Relaxed structures from a DFT study of Ge on Al's site at the threading edge (a-type) dislocation in AlN (P63mc)

They can include metastable forms and reference structures, such as a clean host or a free molecule. Learned potentials proposed many of the starting structures, and made any amorphous part.

The defect in the dipole's cell (Al339GeN340, charge +1), relaxed in r2SCAN:
680
Lattice="26.4386 0 -0.0002 1.6211 26.9622 -0.0001 0 0 9.9566" pbc="T T T"
Al 21.117 19.132 0.008
Al 18.111 19.355 0.012
Al 16.813 22.182 0.008
Al 18.66 24.738 0.009
Ge 19.857 22.099 0.087
N 9.005 9.053 1.818
N 22.249 16.177 1.837
N 23.637 18.919 1.829
N 19.93 22.03 1.847
N 22.15 0.13 1.899
N 18.882 0.194 1.903
N 25.447 0.219 1.899
N 2.339 0.392 1.896
N 15.552 0.395 1.898
N 5.663 0.573 1.897
N 12.239 0.582 1.899
N 8.954 0.662 1.899
N 20.546 2.813 1.894
N 23.776 2.806 1.894
N 0.607 2.9 1.895
N 17.297 2.909 1.897
N 3.924 3.071 1.896
N 13.989 3.098 1.897
N 7.285 3.287 1.899
N 10.636 3.307 1.9
N 18.995 5.519 1.891
N 22.174 5.464 1.889
N 25.358 5.492 1.89
N 2.143 5.609 1.894
N 15.788 5.653 1.897
N 5.436 5.825 1.902
N 12.5 5.881 1.904
N 8.994 6.24 1.929
N 20.664 8.182 1.881
N 23.727 8.158 1.88
N 26.784 8.236 1.88
N 17.626 8.3 1.882
N 3.35 8.421 1.877
N 14.647 8.495 1.878
N 6.236 8.71 1.855
N 11.783 8.776 1.853
N 22.211 10.864 1.872
N 25.201 10.896 1.871
N 19.235 10.969 1.876
N 1.712 11.074 1.873
N 16.307 11.181 1.879
N 4.615 11.332 1.869
N 13.403 11.404 1.87
N 7.506 11.6 1.855
N 10.502 11.624 1.854
N 23.706 13.546 1.86
N 20.752 13.612 1.867
N 26.628 13.723 1.868
N 17.859 13.876 1.88
N 3.089 13.984 1.873
N 14.937 14.072 1.876
N 6.012 14.211 1.868
N 12.003 14.25 1.869
N 9.006 14.301 1.866
N 25.13 16.34 1.857
N 1.564 16.64 1.874
N 19.412 16.572 1.883
N 16.473 16.75 1.88
N 4.5 16.851 1.874
N 13.518 16.904 1.878
N 7.494 16.967 1.873
N 10.515 16.983 1.875
N 21.077 19.243 1.886
N 26.392 19.281 1.872
N 18.096 19.409 1.882
N 2.896 19.483 1.877
N 5.922 19.611 1.879
N 12.059 19.647 1.883
N 15.103 19.554 1.886
N 8.988 19.667 1.88
N 24.038 21.747 1.905
N 27.375 22.012 1.894
N 4.172 22.187 1.89
N 16.851 22.15 1.895
N 7.368 22.295 1.888
N 10.54 22.325 1.889
N 13.698 22.275 1.891
N 22.107 24.4 1.908
N 25.473 24.483 1.906
N 2.387 24.686 1.897
N 18.719 24.677 1.904
N 15.425 24.846 1.898
N 5.687 24.857 1.894
N 8.944 24.958 1.894
N 12.177 24.955 1.896
Al 18.908 2.016 2.475
Al 22.16 1.95 2.474
Al 25.43 2.024 2.474
Al 2.299 2.186 2.475
Al 15.604 2.199 2.475
Al 5.634 2.375 2.475
Al 12.277 2.392 2.475
Al 8.961 2.478 2.475
Al 20.574 4.617 2.475
Al 23.771 4.608 2.475
Al 0.556 4.696 2.476
Al 17.364 4.715 2.476
Al 3.827 4.859 2.479
Al 14.099 4.893 2.478
Al 7.173 5.073 2.502
Al 10.733 5.108 2.493
Al 19.108 7.319 2.479
Al 22.19 7.262 2.477
Al 25.281 7.288 2.477
Al 1.916 7.401 2.48
Al 16.06 7.45 2.481
Al 4.921 7.593 2.482
Al 13.081 7.647 2.482
Al 7.764 7.904 2.486
Al 10.276 7.949 2.492
Al 23.716 9.946 2.476
Al 20.696 9.973 2.477
Al 26.727 10.028 2.476
Al 17.708 10.098 2.479
Al 3.248 10.217 2.475
Al 14.774 10.298 2.476
Al 6.15 10.489 2.471
Al 11.877 10.547 2.472
Al 9.01 10.752 2.469
Al 22.215 12.638 2.474
Al 25.212 12.671 2.473
Al 19.239 12.753 2.478
Al 1.713 12.865 2.473
Al 16.333 12.982 2.476
Al 4.619 13.121 2.472
Al 13.415 13.189 2.475
Al 7.529 13.351 2.474
Al 10.492 13.373 2.475
Al 23.729 15.297 2.47
Al 20.738 15.375 2.476
Al 26.648 15.5 2.471
Al 17.879 15.678 2.478
Al 3.097 15.776 2.473
Al 14.947 15.86 2.478
Al 6.026 15.984 2.475
Al 11.994 16.021 2.477
Al 9.007 16.068 2.476
Al 22.256 17.887 2.453
Al 25.108 18.098 2.467
Al 1.493 18.431 2.475
Al 19.532 18.388 2.479
Al 16.549 18.532 2.484
Al 4.445 18.634 2.475
Al 7.468 18.745 2.475
Al 13.55 18.685 2.478
Al 10.515 18.761 2.476
Al 22.719 20.423 2.459
Al 25.85 21.009 2.461
Al 18.358 21.16 2.477
Al 2.62 21.251 2.468
Al 15.226 21.335 2.479
Al 5.802 21.391 2.471
Al 12.098 21.431 2.475
Al 8.959 21.45 2.473
Al 23.844 23.556 2.476
Al 20.353 23.755 2.473
Al 27.215 23.791 2.472
Al 17.012 23.942 2.48
Al 4.081 23.97 2.472
Al 7.336 24.083 2.473
Al 10.554 24.116 2.474
Al 13.766 24.066 2.476
Al 22.134 26.258 2.474
Al 25.442 26.3 2.474
Al 2.335 26.478 2.474
Al 18.791 26.476 2.477
Al 15.473 26.649 2.475
Al 5.656 26.651 2.473
Al 8.942 26.758 2.473
Al 12.197 26.758 2.474
N 7.732 7.82 4.341
N 10.306 7.847 4.342
N 9.014 10.721 4.327
N 7.54 13.331 4.35
N 23.735 15.275 4.343
N 22.244 17.84 4.313
N 25.093 18.085 4.335
N 18.905 2.027 4.386
N 22.158 1.963 4.386
N 25.43 2.046 4.384
N 2.3 2.214 4.385
N 15.605 2.216 4.386
N 5.641 2.402 4.389
N 12.278 2.412 4.39
N 8.964 2.498 4.39
N 20.574 4.625 4.379
N 23.77 4.619 4.379
N 0.552 4.713 4.38
N 17.368 4.724 4.381
N 3.824 4.881 4.384
N 14.107 4.908 4.385
N 7.199 5.11 4.391
N 10.731 5.13 4.392
N 19.113 7.314 4.37
N 22.189 7.261 4.37
N 25.277 7.288 4.369
N 1.903 7.395 4.367
N 16.076 7.437 4.369
N 4.893 7.57 4.361
N 13.116 7.617 4.361
N 23.717 9.939 4.363
N 20.692 9.962 4.365
N 26.733 10.015 4.363
N 17.701 10.08 4.366
N 3.255 10.198 4.362
N 14.771 10.275 4.365
N 6.157 10.461 4.353
N 11.875 10.516 4.352
N 22.211 12.626 4.358
N 19.222 12.732 4.363
N 25.223 12.656 4.356
N 1.729 12.846 4.361
N 16.32 12.961 4.368
N 4.635 13.1 4.36
N 13.404 13.168 4.362
N 10.488 13.354 4.35
N 20.717 15.347 4.353
N 26.658 15.485 4.355
N 17.868 15.658 4.37
N 3.108 15.757 4.363
N 14.941 15.846 4.369
N 6.035 15.97 4.36
N 11.99 16.009 4.363
N 9.009 16.058 4.36
N 1.481 18.415 4.364
N 19.514 18.358 4.371
N 16.561 18.531 4.377
N 4.441 18.627 4.368
N 7.468 18.743 4.368
N 13.556 18.681 4.373
N 10.518 18.759 4.37
N 22.635 20.518 4.384
N 25.809 21.023 4.393
N 18.407 21.182 4.373
N 2.602 21.26 4.384
N 15.252 21.342 4.385
N 5.796 21.4 4.379
N 12.109 21.437 4.38
N 8.961 21.459 4.377
N 23.823 23.584 4.402
N 20.354 23.736 4.375
N 27.204 23.816 4.389
N 4.078 23.993 4.385
N 17.028 23.952 4.394
N 7.338 24.102 4.383
N 10.56 24.131 4.383
N 13.777 24.079 4.386
N 22.126 26.261 4.394
N 25.438 26.323 4.39
N 2.335 26.507 4.386
N 18.794 26.486 4.388
N 5.66 26.678 4.386
N 15.478 26.666 4.389
N 8.947 26.779 4.386
N 12.201 26.776 4.387
Al 5.426 5.837 4.939
Al 12.513 5.89 4.936
Al 8.997 6.3 4.86
Al 9.008 8.995 4.94
Al 18.883 0.23 4.964
Al 22.16 0.162 4.963
Al 25.457 0.252 4.963
Al 2.344 0.425 4.963
Al 15.544 0.43 4.966
Al 5.665 0.6 4.961
Al 12.233 0.609 4.962
Al 8.952 0.684 4.961
Al 20.548 2.836 4.962
Al 23.782 2.831 4.961
Al 0.612 2.929 4.96
Al 17.296 2.938 4.961
Al 3.926 3.101 4.959
Al 13.987 3.126 4.959
Al 7.286 3.318 4.953
Al 10.634 3.334 4.952
Al 19.001 5.532 4.96
Al 22.176 5.477 4.961
Al 25.358 5.506 4.959
Al 2.136 5.624 4.955
Al 15.797 5.665 4.954
Al 20.665 8.18 4.964
Al 23.728 8.158 4.963
Al 26.783 8.233 4.963
Al 17.629 8.291 4.964
Al 3.346 8.408 4.962
Al 14.654 8.478 4.963
Al 6.24 8.678 4.953
Al 11.778 8.736 4.954
Al 22.211 10.852 4.965
Al 25.209 10.884 4.964
Al 19.227 10.951 4.966
Al 1.724 11.057 4.963
Al 16.297 11.157 4.964
Al 4.63 11.309 4.96
Al 13.391 11.378 4.962
Al 7.52 11.57 4.958
Al 10.492 11.594 4.959
Al 23.714 13.527 4.965
Al 20.741 13.587 4.967
Al 26.643 13.704 4.962
Al 17.844 13.846 4.964
Al 3.108 13.96 4.961
Al 14.922 14.046 4.966
Al 6.028 14.189 4.962
Al 11.99 14.227 4.964
Al 9.007 14.283 4.961
Al 22.248 16.149 4.961
Al 25.133 16.322 4.961
Al 19.405 16.526 4.966
Al 1.575 16.616 4.963
Al 16.465 16.723 4.972
Al 4.509 16.833 4.965
Al 13.508 16.885 4.969
Al 7.496 16.954 4.965
Al 10.51 16.97 4.966
Al 23.589 18.896 4.953
Al 21.109 19.114 4.991
Al 26.363 19.254 4.97
Al 18.114 19.377 4.985
Al 2.881 19.469 4.97
Al 15.102 19.539 4.975
Al 5.916 19.606 4.968
Al 12.055 19.64 4.969
Al 8.985 19.664 4.967
Al 24.032 21.753 4.966
Al 27.366 22.024 4.967
Al 4.167 22.2 4.967
Al 16.847 22.163 4.978
Al 7.365 22.306 4.966
Al 10.537 22.333 4.967
Al 13.696 22.282 4.971
Al 22.135 24.438 4.967
Al 25.486 24.517 4.967
Al 2.391 24.716 4.966
Al 18.703 24.715 4.974
Al 5.689 24.881 4.965
Al 15.415 24.873 4.97
Al 8.943 24.977 4.964
Al 12.172 24.973 4.965
Al 19.887 22.088 5.068
N 6.236 8.71 6.833
N 11.783 8.776 6.831
N 9.005 9.053 6.796
N 25.201 10.896 6.849
N 4.615 11.332 6.847
N 13.403 11.404 6.848
N 7.506 11.6 6.833
N 10.502 11.624 6.833
N 23.707 13.545 6.839
N 20.752 13.611 6.845
N 26.627 13.724 6.847
N 6.012 14.211 6.846
N 12.003 14.25 6.848
N 9.006 14.301 6.844
N 22.25 16.176 6.816
N 25.129 16.343 6.835
N 23.632 18.93 6.812
N 26.391 19.282 6.85
N 19.995 21.992 6.846
N 22.149 0.131 6.88
N 18.883 0.196 6.88
N 25.447 0.219 6.877
N 2.338 0.392 6.875
N 15.553 0.394 6.878
N 5.663 0.573 6.875
N 12.24 0.582 6.877
N 8.954 0.662 6.877
N 20.546 2.813 6.873
N 23.776 2.806 6.873
N 0.607 2.9 6.873
N 17.298 2.91 6.875
N 3.924 3.071 6.874
N 13.99 3.098 6.875
N 7.285 3.287 6.877
N 10.636 3.307 6.878
N 18.995 5.52 6.87
N 22.174 5.465 6.867
N 25.358 5.492 6.868
N 2.143 5.609 6.873
N 15.788 5.653 6.875
N 5.436 5.825 6.88
N 12.5 5.881 6.882
N 8.994 6.24 6.907
N 20.664 8.182 6.859
N 23.727 8.158 6.858
N 26.784 8.236 6.858
N 17.626 8.3 6.861
N 3.35 8.421 6.855
N 14.647 8.495 6.857
N 22.211 10.864 6.85
N 19.235 10.969 6.854
N 1.711 11.075 6.851
N 16.306 11.18 6.857
N 17.858 13.875 6.859
N 3.089 13.984 6.851
N 14.937 14.072 6.855
N 1.564 16.64 6.852
N 19.41 16.567 6.863
N 16.473 16.75 6.86
N 4.5 16.851 6.852
N 13.518 16.905 6.856
N 7.494 16.967 6.852
N 10.515 16.983 6.853
N 21.075 19.218 6.862
N 18.099 19.411 6.865
N 2.895 19.483 6.855
N 5.921 19.611 6.857
N 12.059 19.647 6.861
N 15.103 19.554 6.864
N 8.989 19.667 6.859
N 24.033 21.749 6.885
N 27.372 22.011 6.873
N 16.863 22.147 6.875
N 4.171 22.187 6.868
N 7.368 22.295 6.867
N 10.54 22.325 6.867
N 13.702 22.274 6.871
N 22.106 24.402 6.891
N 25.472 24.484 6.885
N 2.387 24.686 6.875
N 18.725 24.674 6.882
N 15.427 24.845 6.878
N 5.687 24.857 6.872
N 8.944 24.958 6.872
N 12.178 24.954 6.874
Al 6.15 10.489 7.449
Al 9.01 10.752 7.448
Al 23.73 15.296 7.448
Al 26.647 15.502 7.449
Al 22.26 17.885 7.435
Al 25.104 18.102 7.443
Al 22.677 20.438 7.421
Al 25.841 21.009 7.437
Al 18.419 21.183 7.395
Al 2.618 21.251 7.446
Al 15.238 21.336 7.447
Al 5.801 21.391 7.449
Al 23.837 23.559 7.446
Al 20.349 23.699 7.398
Al 27.214 23.791 7.449
Al 17.02 23.939 7.442
Al 22.13 26.252 7.446
Al 18.795 26.469 7.446
Al 22.159 1.95 7.451
Al 18.908 2.015 7.452
Al 25.429 2.024 7.453
Al 2.299 2.186 7.453
Al 15.604 2.198 7.452
Al 5.634 2.375 7.454
Al 12.277 2.392 7.453
Al 8.961 2.478 7.453
Al 20.574 4.617 7.453
Al 23.771 4.608 7.453
Al 0.556 4.696 7.454
Al 17.364 4.715 7.454
Al 3.827 4.859 7.457
Al 14.099 4.893 7.456
Al 7.173 5.073 7.481
Al 10.733 5.108 7.471
Al 19.108 7.319 7.457
Al 22.19 7.262 7.455
Al 25.281 7.288 7.456
Al 1.916 7.401 7.458
Al 16.06 7.45 7.459
Al 4.921 7.593 7.461
Al 13.081 7.647 7.46
Al 7.764 7.904 7.464
Al 10.276 7.949 7.471
Al 23.717 9.946 7.454
Al 20.696 9.973 7.455
Al 26.728 10.028 7.454
Al 17.708 10.098 7.457
Al 3.248 10.217 7.453
Al 14.774 10.298 7.454
Al 11.877 10.547 7.45
Al 22.215 12.638 7.452
Al 25.212 12.671 7.451
Al 19.239 12.753 7.456
Al 1.713 12.865 7.451
Al 16.332 12.982 7.454
Al 4.619 13.121 7.45
Al 13.415 13.189 7.453
Al 7.529 13.351 7.453
Al 10.492 13.373 7.453
Al 20.738 15.374 7.453
Al 17.878 15.677 7.456
Al 3.096 15.776 7.452
Al 14.947 15.86 7.455
Al 6.026 15.984 7.453
Al 11.994 16.021 7.455
Al 9.006 16.068 7.454
Al 1.491 18.432 7.453
Al 19.528 18.384 7.454
Al 16.554 18.537 7.456
Al 4.445 18.634 7.453
Al 7.468 18.745 7.453
Al 13.551 18.685 7.455
Al 10.515 18.761 7.454
Al 12.101 21.431 7.452
Al 8.959 21.45 7.451
Al 4.081 23.97 7.45
Al 7.336 24.083 7.451
Al 10.554 24.116 7.452
Al 13.768 24.066 7.452
Al 25.441 26.3 7.451
Al 2.335 26.478 7.452
Al 15.474 26.648 7.451
Al 5.656 26.65 7.451
Al 8.942 26.758 7.451
Al 12.198 26.757 7.452
N 19.113 7.314 9.349
N 22.189 7.261 9.348
N 25.277 7.288 9.347
N 1.903 7.394 9.345
N 16.076 7.437 9.347
N 4.893 7.57 9.339
N 13.116 7.617 9.34
N 7.732 7.82 9.319
N 10.306 7.847 9.32
N 23.717 9.939 9.342
N 20.692 9.962 9.343
N 26.733 10.015 9.341
N 17.701 10.08 9.345
N 3.255 10.198 9.341
N 14.771 10.276 9.344
N 6.157 10.461 9.331
N 11.875 10.516 9.33
N 9.014 10.721 9.305
N 22.211 12.626 9.336
N 19.222 12.733 9.341
N 25.223 12.656 9.335
N 1.73 12.846 9.339
N 16.321 12.962 9.346
N 4.635 13.1 9.338
N 13.404 13.169 9.34
N 7.54 13.331 9.328
N 10.488 13.354 9.328
N 20.718 15.348 9.33
N 23.736 15.275 9.321
N 26.659 15.485 9.333
N 17.87 15.66 9.349
N 3.108 15.757 9.341
N 14.94 15.847 9.347
N 6.035 15.97 9.338
N 11.99 16.009 9.341
N 9.009 16.058 9.338
N 22.242 17.841 9.296
N 25.095 18.083 9.311
N 1.482 18.415 9.343
N 4.441 18.626 9.346
N 7.468 18.743 9.347
N 10.517 18.759 9.348
N 18.403 21.19 9.343
N 18.905 2.025 9.365
N 22.156 1.962 9.363
N 25.429 2.046 9.362
N 2.3 2.214 9.363
N 15.606 2.218 9.363
N 5.641 2.402 9.367
N 12.277 2.413 9.368
N 8.964 2.499 9.368
N 20.574 4.625 9.358
N 23.769 4.619 9.357
N 0.552 4.712 9.358
N 17.368 4.724 9.359
N 3.824 4.881 9.362
N 14.107 4.909 9.363
N 7.199 5.11 9.37
N 10.73 5.131 9.37
N 19.519 18.366 9.351
N 16.561 18.534 9.353
N 13.556 18.681 9.351
N 22.635 20.516 9.358
N 25.808 21.021 9.371
N 2.602 21.26 9.362
N 15.251 21.34 9.359
N 5.796 21.4 9.357
N 12.108 21.437 9.357
N 8.961 21.458 9.356
N 23.827 23.582 9.379
N 20.346 23.726 9.353
N 27.205 23.815 9.367
N 4.078 23.993 9.363
N 17.022 23.954 9.369
N 7.338 24.102 9.361
N 10.559 24.13 9.361
N 13.775 24.079 9.364
N 22.12 26.253 9.372
N 25.438 26.322 9.369
N 2.335 26.507 9.365
N 18.795 26.488 9.363
N 5.659 26.678 9.364
N 15.477 26.668 9.366
N 8.947 26.779 9.364
N 12.201 26.776 9.365
Al 8.997 6.3 9.838
Al 18.882 0.231 9.944
Al 22.161 0.162 9.94
Al 25.457 0.253 9.941
Al 2.344 0.425 9.941
Al 15.54 0.436 9.943
Al 5.665 0.6 9.94
Al 12.231 0.611 9.941
Al 8.951 0.684 9.939
Al 20.548 2.837 9.94
Al 23.782 2.83 9.939
Al 0.611 2.929 9.939
Al 17.297 2.939 9.939
Al 3.926 3.101 9.937
Al 13.986 3.128 9.937
Al 7.285 3.318 9.931
Al 10.633 3.334 9.931
Al 19.001 5.532 9.938
Al 22.176 5.477 9.939
Al 25.358 5.506 9.937
Al 2.136 5.624 9.934
Al 15.797 5.665 9.933
Al 5.426 5.837 9.918
Al 12.513 5.891 9.914
Al 20.665 8.18 9.942
Al 23.728 8.158 9.941
Al 26.783 8.233 9.941
Al 17.629 8.291 9.942
Al 3.346 8.408 9.941
Al 14.654 8.478 9.941
Al 6.24 8.678 9.932
Al 11.778 8.737 9.932
Al 9.008 8.995 9.918
Al 22.211 10.853 9.944
Al 25.209 10.884 9.943
Al 19.227 10.951 9.944
Al 1.724 11.057 9.941
Al 16.297 11.157 9.942
Al 4.63 11.309 9.938
Al 13.391 11.378 9.94
Al 7.52 11.57 9.936
Al 10.492 11.594 9.937
Al 23.714 13.527 9.943
Al 20.741 13.588 9.946
Al 26.644 13.704 9.94
Al 17.845 13.847 9.943
Al 3.108 13.96 9.94
Al 14.922 14.046 9.944
Al 6.028 14.189 9.94
Al 11.99 14.227 9.942
Al 9.007 14.283 9.939
Al 22.248 16.149 9.939
Al 25.134 16.321 9.939
Al 19.409 16.527 9.943
Al 1.575 16.616 9.941
Al 16.465 16.721 9.949
Al 4.509 16.833 9.944
Al 13.507 16.885 9.947
Al 7.496 16.954 9.943
Al 10.51 16.97 9.944
Al 23.592 18.892 9.927
Al 26.364 19.253 9.948
Al 2.882 19.469 9.948
Al 5.916 19.606 9.946
Al 12.054 19.64 9.948
Al 8.984 19.664 9.945
Al 24.035 21.749 9.939
Al 27.367 22.023 9.944
Al 4.167 22.2 9.945
Al 7.365 22.306 9.944
Al 10.536 22.333 9.945
Al 13.691 22.282 9.948
Al 25.491 24.516 9.945
Al 2.392 24.716 9.944
Al 5.689 24.881 9.943
Al 15.406 24.879 9.948
Al 8.943 24.977 9.942
Al 12.17 24.974 9.944
Al 15.1 19.538 9.954
Al 22.173 24.444 9.955
